Crystal & Symmetry & System & Theory & Remark & Result \\
\hline
MoSi2 & I4/mmm & Pt on Mo's site & RPBE + defect scattering theory & not checked against measurements; only the initial slope, as a whole at.% may add far less & Tr(Δρ0)/(3c) (c → 0) 146 μΩ cm per at.% \\
otherwise hydrogen-terminated silicon (001)-(2×1) with one phosphorus atom in the nearest equivalent top site not bonded to the reaction site & - & reaction Si2H6(g) → SiH3* + SiH3* (dissociative adsorption) at the two atoms of one dimer (bare Si and bare Si), no H on P, 2.36 nm² surface cell & r²SCAN+rVV10 & this method missed its lab check on barriers & Ea (relative to the adsorbed state) 0.52 eV; ETS relative to separated reactants 0.05 eV; energy barrier of the reverse step 2.75 eV; overall activation energy, largest rise from any state to a later one 0.52 eV \\
pristine Cu(111) & - & reaction RuO4 → RuO4* (between the inhibitors) at a full inhibitor layer of butanoic acid (bound by nPrCOOH → C4H7O2* + ½ H2; 6.1 per nm²), less one molecule per cell,, lateral cell area: 1.48 nm² & rev-vdW-DF2//r²SCAN+rVV10 & not checked against measurements; the adsorbed precursor is ionized, so this holds only at about one per cell; the inhibitors move aside, over an unknown barrier; the top may be a constrained point on the way into the layer & activation energy Ea referenced to the adsorbed state 0.29 eV \\
hydroxylated cubic bixbyite In2O3(111) with 3.4 bridging OH groups per nm² & - & reaction O-H* + Sn(iPr)(NMe2)3 → O-Sn(iPr)(NMe2)2* + HNMe2 (first ligand exchange), 1.78 nm² slab cell & RPBE//r²SCAN+rVV10 & not checked against measurements & E_ads of the unreacted molecule (negative = bound) 0.72 eV; reaction energy with both reactants and products at infinite separation 0.40 eV; best-site reaction energy including product desorption, from separated reactants to separated products (best of the sites found) -0.03 eV; ΔE_rxn from the separated reactants to the adsorbed products, prior to desorption 0.70 eV; desorption energy of the gaseous product -0.30 eV \\
O vacancy in the vicinity of the a-InGaZnO4/a-Al2O3 interface & - & interface 1, depth 2.0 Å into a-Al2O3, CN(Al) = 2, CN(In) = 1 & r2SCAN & one site in one model; one charge is only metastable; the same calculation in HSE06 missed its lab check & ε(+1/0) − E_VBM, a-InGaZnO4 1.56 eV \\
InAs & F-43m & As substituting for In at an intrinsic stacking fault (ISF) on (111), defect charge 0, its bulk site taken as zero & r²SCAN (VASP) & not checked against measurements & site energy at 0.4 Å from the fault center toward the cation face (hexagonal stacking) -0.052 eV; site energy E_site in hexagonal (ABA) stacking at a distance of 3.1 Å from the central plane of the fault in the anion-face direction -0.007 eV; E_site at d = 4.0 Å from the fault center (cation-face side, cubic layer) -0.036 eV; E_site at d = 11.1 Å from the fault center (cation-face side, cubic layer) -0.002 eV \\
cleavage of the ZrH2F–F bond in gas-phase ZrH2F2 & - & - & ωB97M-V//ωB97X-D3(BJ) & not checked against measurements & 0 K bond dissociation energy 6.90 eV \\
Al atom adsorbed on the Al termination of CsCl-type RhAl(210) & - & lowest-energy termination, no surface reconstruction & r²SCAN + transition-state theory with r²SCAN vibrations & this method missed its lab check on pure metals' adatoms; uses lower magnetic states in which it wasn't relaxed & log10 of the surface-defect hopping diffusivity in cm²/s at 300 °C, transverse to [001] -11.6; log10(δD_s / cm³ s⁻¹) at 100 °C across [001], stoichiometric crystal -43.0; log10(δD_s / cm³ s⁻¹) at 300 °C across [001], stoichiometric crystal -31.0; log10(δD_s / cm³ s⁻¹) at 400 °C across [001], stoichiometric crystal -27.7 \\
SiMeCl3 adsorbed on bare Si(100), with buckled dimers (p(2×2)) & - & coverage 0.85 per nm², reacted: split into SiCH3Cl2 (on Si) and Cl (on Si), 1 Si-Cl bond opened & HSE06-D3//r²SCAN+rVV10 & the same calculation in r2SCAN+rVV10 missed its lab check; other products may be lower & reactive adsorption energy from the gas (negative if exothermic) -2.71 eV \\
gas-phase dissociation NHSiMe3⁺ (rearranged) → (CH3)3SiN + H⁺ & - & parent molecule: trimethylsilylaminyl radical & ωB97M-V//ωB97X-D3(BJ) & not checked against measurements & dissociation energy (T = 0 K) 11.93 eV \\
gas-phase reaction AgCl(CNMe) → AgCl + CNMe & - & CNMe: methyl isocyanide & a collision-limit estimate on r²SCAN-D4//PBE0-D3(BJ) & not checked against measurements & log10 of an upper bound on the high-pressure rate constant in s⁻¹ at 200 °C -2.3; log10 of an upper bound on the high-pressure rate constant in s⁻¹ at 300 °C 1.2; log10 of an upper bound on the high-pressure rate constant in s⁻¹ at 400 °C 3.7 \\
NiAl & Pm-3m & off-center H_Ni & RPBE + defect scattering theory & not checked against measurements & dρ_0/dc (c → 0) 5.13 μΩ cm per at.% \\
elementary step SiF3CH3* + * → CH3* + SiF3* on Si-terminated TiSi2(111) in the C54 phase & - & - & RPBE//rev-vdW-DF2 & not checked against measurements & energy of reaction with all species adsorbed separately 0.43 eV \\
a vacancy of Mo in free-standing monolayer MoSSe (Janus 2H) & - & - & HSE06 & may be a broken-symmetry spin state; such sites, shapes and spins missed their lab check & net spin magnetic moment (q = +1) 1 μ_B \\
the gas-phase dissociative ionization e⁻ + AlMe2(OEt) → AlMe2⁺ + OEt + 2 e⁻ & - & - & r²SCAN-D4//ωB97X-D3(BJ) & not checked against measurements; a structure keeps a stray imaginary mode & thermochemical threshold Eth(0 K) 10.95 eV \\
interstitial B at the coincidence interface of Si-terminated NiSi2(111) with Ti-terminated TiN(111) & - & interfacial solute density of one atom per 0.88 nm², 7:12 surface cells in coincidence at 10.9°, TiN side strained by -2.8% and -2.8% & PBEsol & the same calculation in r2SCAN missed its lab check; an idealized interface, with no sites tried inside the TiN; the conductor would break within itself first; a host atom has crossed to the other face & ΔW_sep per solute atom (Rice-Wang), solute on the TiN fracture surface, negative for embrittlement -0.05 eV \\
dissociation of SiOC(CH3)(CHC(CH3)(O))* into acac* and Si* on Rh(111) & - & acac: acetylacetonate & r²SCAN+rVV10//rev-vdW-DF2 & the same calculation in rev-vdW-DF2 missed its lab check; the slab's lower magnetic state isn't used & ETS − EIS, with the adsorbed reactant as initial state 0.90 eV \\
amorphous InGaZnO4 quenched at 3 K/ps & - & Ga atom (bonded to 5 O; 3.06 Å from the defect) at an O vacancy holding one H (charge -1; as H on metal; the missing O was bonded to 1 In, 1 Ga and 2 Zn; nearest metals Zn at 1.6 Å, Zn at 1.9 Å, Ga at 2.2 Å, In at 2.6 Å and Ga at 3.0 Å) & r2SCAN & such values missed their lab check; a learned potential made the glass; metals trap two of the electrons, and in HSE06 such forms are almost never as stable as charge +1; the sign means little, as η is near 1 & ⁷¹Ga quadrupolar coupling constant C_Q -8.2 MHz; ηQ 0.91 \\
gas-phase reaction Cu(nacnac)(NH3) → Cu(nacnac) + NH3 & - & nacnac: N,N'-dimethyl-2,4-pentanediiminato & ωB97M(2)//PBE0-D3(BJ) & this method missed its lab check & BDE_298 73.6 kJ mol⁻¹ \\
α-quartz SiO2 & P3221 & Pd_Si center, net magnetization 1 μB (q = -1), 0 μB (q = -2), metastable geometry for q = -2 & DD-r²SCAN & a lower state was found & offset ΔQ of the potential energy curve minima for charge states -1 and -2 7.21 amu^½ Å; max. atomic displacement, -1/-2 0.51 Å \\
YF2⁺ → F⁺ + YF in the gas phase & - & - & ωB97M-V//ωB97X-D3(BJ) & not checked against measurements & dissociation energy (T = 0 K) 17.23 eV \\
α-Al2O3 & R-3c & C on O's site next to Ga on Al's site, charge +2, C1 symmetry, local vibrational mode: the only one & r2SCAN & - & fractional contribution of the defect's carbon atom to the kinetic energy of the mode 0.72; squared amplitude of the normalised mass-weighted eigenvector on one O atom at a distance of 1.52 Å from the defect C 0.11; squared amplitude of the normalised mass-weighted eigenvector on one O atom at a distance of 1.56 Å from the defect C 0.05; tilt of the defect C atom's oscillation direction away from the c-axis 24 deg \\
beta-Si3N4 & - & Y_Si center, charge +1, spin 1, about Cs symmetry, nucleus: Si with 4 N at 1.70 to 1.78 Å, 1.78 Å from the atom with the most spin & PBEsol on HSE06 geometries & the isotropic part lacks core polarization & A_iso(²⁹Si) 16.4 MHz; ²⁹Si dipolar hyperfine coupling T (A∥ = a_iso + 2T) -0.73 MHz \\
CH2CH* → CH2C* + H* on the Ni/Si-terminated NiSi(010) surface (lattice parameters b < a < c) & - & - & rev-vdW-DF2 & not checked against measurements & energy of reaction with all species adsorbed separately -0.07 eV \\